{"formula": "ScAl3Se6", "sg": "P622", "xc": "a learned potential, at 300 K with vibrations, on a structure that the potential relaxed and DFT didn't", "vibrationally corrected equilibrium volume at 300 K (machine learning interatomic potential) [Å³ per atom]": 32.65}